formula, space group, method, result
Tb2Co(SO4)2(TeO3)2, P-1, r2SCAN+U, net magnetisation without the 4f contribution 3 μB per formula unit; magnetisation excluding the 4f contribution 0.12 T
Tm2Co2Al, Immm, r2SCAN, net magnetisation without the 4f contribution 0.00 μB per formula unit